crystal & case & theory & Si(central)–N(leaving) bond length [Å] & Si–F distance to the incoming group [Å] & new bond–leaving group bond angle [degrees] \\
\hline
intermediate in the aqueous cleavage of the Si-N bond of Si(OSi(OH)3)(OH)2-NHSiH3 (a cluster model of nitride with silica on it) by HF with H3PO4 & 3 further explicit waters, etchant at 1 mol/L, its parts already together, associative path; at this point: adduct & B3LYP-D4/C-PCM & 2.022 & 1.692 & 177 \\